## 8-formula-unit CaTiO3 perovskite supercell with 1 Bi substituted for Ca and 1 Sc for Ti, single quasirandom supercell with P1 symmetry at zero stress, pseudocubic axes a, b, c from shortest to longest
LDA results
remark: not checked against measurements
lattice constant a: 3.787 Å
lattice constant b: 3.799 Å
lattice constant c: 3.805 Å
volume per formula unit: 54.73 Å³

## zinc-blende-type GaN alloyed with Be and Sn at cation fractions of 4.17% and 4.17%, respectively, fully relaxed, single Ga44Be2Sn2N48 SQS
r2SCAN+rVV10 results
remark: not checked against measurements
lattice constant a: 4.489 Å

## a (110) superlattice of perovskite SrTiO3 and SrHfO3, 3 and 1 cation planes in turn, stress-free, space group P21, pseudocubic axes a ≤ b
r2SCAN+rVV10 results
remark: not checked against measurements
lattice constant a: 3.922 Å
lattice constant b: 3.960 Å
lattice constant c: 3.971 Å
volume per formula unit: 61.66 Å³
mean bond angle at the anions that join octahedra: 167.6 degrees
largest deviation of a cell angle from 90°: 0.1 degrees

## Zr-doped wurtzite ZnO with Zr on 2.08% of cation sites and charge-compensating vacancies on 2.08% of cation sites, fully relaxed, single Zn46ZrO48 SQS
r2SCAN+rVV10 results
remark: not checked against measurements
lattice constant a: 3.245 Å
lattice constant c: 5.134 Å

## HfO2:Y (Pca2₁, Y on 12.5% of cation sites, 3.12% of O sites vacant for charge balance), dopants filling adjacent (010) cation planes in turn, σ = 0, Hf28Y4O62 supercell
HSE results
remark: not checked against measurements
lattice constant a: 5.245 Å
lattice constant b: 5.084 Å
lattice constant c: 5.105 Å

## rock-salt AlN co-doped with 12.5 at.% Be and 12.5 at.% Sn (cation basis), fully relaxed, single Al36Be6Sn6N48 SQS
r²SCAN results
remark: not checked against measurements
lattice constant a: 4.122 Å

## (K, Ta) co-doped Ruddlesden-Popper Sr5Ti4O13 (1 K on Sr sites and 1 Ta on Ti sites per 2 formula units), lowest-energy arrangement found, stress-free, space group C2, axes of the ideal Ruddlesden-Popper cell with a ≤ b
GGA-PBEsol results
remark: not checked against measurements
lattice constant a: 3.886 Å
lattice constant b: 3.887 Å
lattice constant c: 36.295 Å
volume per formula unit: 274.05 Å³
mean bond angle at the anions that join octahedra: 171.4 degrees

## zinc blende ZnS, stress-free
GGA-PBEsol results
lattice constant a: 5.356 Å

## HfO2 (polar orthorhombic, No. 29) doped with Sr and Mo on 3.12% and 3.12% of the cation sites respectively, fully relaxed, single Hf30SrMoO64 SQS
HSE results
remark: not checked against measurements
lattice constant a: 5.270 Å
lattice constant b: 5.048 Å
lattice constant c: 5.080 Å

## Mg-doped rocksalt ZnS with 25% of the cation sites substituted, fully relaxed, single Zn36Mg12S48 SQS
GGA-PBEsol results
remark: not checked against measurements
lattice constant a: 5.124 Å

## zinc-blende-type GaN alloyed with Be and Hf at cation fractions of 12.5% and 12.5%, respectively, fully relaxed, single Ga36Be6Hf6N48 SQS
r2SCAN+rVV10 results
remark: not checked against measurements
lattice constant a: 4.486 Å

## planar-constrained hexagonal h-ZnO doped with Hf on 2.08% of cation sites and charge-balanced by 2.08% cation vacancies, fully relaxed, single Zn46HfO48 SQS
r2SCAN+rVV10 results
remark: not checked against measurements
lattice constant a: 3.407 Å
lattice constant c: 4.490 Å